Task: estimate the DFT-HSE06 result for Ga on Si's site in diamond cubic Si (space group Fd-3m) (charge -1).
Answer: onsite force constant Φ<sub>ii</sub> of the gallium atom along any direction 11.4 eV/Å²

Task: estimate the DFT-HSE06 result for Ga incorporated on the C sublattice in 4H-carborundum (4H, C(h) site, charge state +2, 3 unpaired electrons) (remark: its small supercell probably lowers the symmetry; from a small supercell, whose images affect the defect strongly).
Answer: on-site spring constant k<sub>min</sub> of gallium in the most compliant direction 15.5 eV/Å², intermediate principal value of the onsite force-constant tensor Φ<sub>ii</sub> of the gallium atom 15.7 eV/Å² and Ga self-force constant along the stiffest principal axis 15.8 eV/Å²

Task: estimate the DFT-HSE06 result for Ga on In's site in zinc-blende InAs (space group F-43m) (neutral).
Answer: onsite force constant Φ<sub>ii</sub> of the gallium atom along any direction 7.9 eV/Å²

Q: What does DFT-r2SCAN give for Ga incorporated on the Si sublattice in β-trisilicon tetranitride (defect charge of -1)?
A: The on-site spring constant k<sub>min</sub> of gallium in the most compliant direction is 21.9 eV/Å², the intermediate principal value of the onsite force-constant tensor Φ<sub>ii</sub> of the gallium atom is 24.2 eV/Å² and the Ga self-force constant along the stiffest principal axis is 27.6 eV/Å².

Task: estimate the DFT-HSE06 result for Ga incorporated on the Al sublattice in aluminium nitride (electrically neutral).
Answer: on-site spring constant k<sub>min</sub> of gallium in the most compliant direction 19.0 eV/Å², intermediate principal value of the onsite force-constant tensor Φ<sub>ii</sub> of the gallium atom 20.5 eV/Å² and Ga self-force constant along the stiffest principal axis 20.5 eV/Å²

Task: estimate the DFT-r2SCAN result for IGZO (space group R3m) (assuming an ordered atomic arrangement).
Answer: on-site spring constant k<sub>min</sub> of gallium in the most compliant direction 17.7 eV/Å², intermediate principal value of the onsite force-constant tensor Φ<sub>ii</sub> of the gallium atom 20.8 eV/Å² and Ga self-force constant along the stiffest principal axis 20.8 eV/Å²

Q: What does DFT-HSE06 give for Ga incorporated on the Zn sublattice in zinc monoxide (defect charge of +1)?
A: The on-site spring constant k<sub>min</sub> of gallium in the most compliant direction is 20.2 eV/Å², the intermediate principal value of the onsite force-constant tensor Φ<sub>ii</sub> of the gallium atom is 21.6 eV/Å² and the Ga self-force constant along the stiffest principal axis is 21.6 eV/Å².

Task: estimate the DFT-HSE06 result for Ga on B's site in BN (space group F-43m) (neutral).
Answer: onsite force constant Φ<sub>ii</sub> of the gallium atom along any direction 39.0 eV/Å²

Q: What does DFT-HSE06 give for Ga incorporated on the In sublattice in indium monophosphide (electrically neutral)?
A: The onsite force constant Φ<sub>ii</sub> of the gallium atom along any direction is 8.8 eV/Å².

Task: estimate the DFT-HSE06 result for Ga on Sn's site in rutile SnO2 (space group P42/mnm) (charge -1).
Answer: on-site spring constant k<sub>min</sub> of gallium in the most compliant direction 10.9 eV/Å², intermediate principal value of the onsite force-constant tensor Φ<sub>ii</sub> of the gallium atom 11.0 eV/Å² and Ga self-force constant along the stiffest principal axis 18.3 eV/Å²

Task: estimate the DFT-PBEsol result for Ga on Mg's site in MgO (space group Fm-3m) (charge +1).
Answer: onsite force constant Φ<sub>ii</sub> of the gallium atom along any direction 15.7 eV/Å²

Q: What does DFT-PBEsol give for Ga incorporated on the In sublattice in bixbyite diindium trioxide (space group Ia-3) (In(S<sub>6</sub>) site, q = +2) (remark: rough, as an atom is too loosely held to be harmonic)?
A: The on-site spring constant k<sub>min</sub> of gallium in the most compliant direction is 6.6 eV/Å², the intermediate principal value of the onsite force-constant tensor Φ<sub>ii</sub> of the gallium atom is 21.3 eV/Å² and the Ga self-force constant along the stiffest principal axis is 22.4 eV/Å².